Compound, System, Theory, Remark, "C 1s binding energy (referenced to the vacuum level of the adsorbate-free surface, calibrated to one measured line) [eV]"
monoclinic HfO2 with a fluorinated (001) face carrying bridging fluorine at an areal density of 7.6 nm⁻², "C atom (bonded to H and 3 F) of intact adsorbed CHF3, adsorbed at a surface density of 0.95 × 10¹⁴ per cm²", HSE06 ΔSCF on r2SCAN+rVV10 geometries, "its lab check passed, but had no case like this; one of several forms of this termination; the surface is metastable, as it has a lower form; less sure, as electrons probably drifted into a level that the hole pulls down", 298.48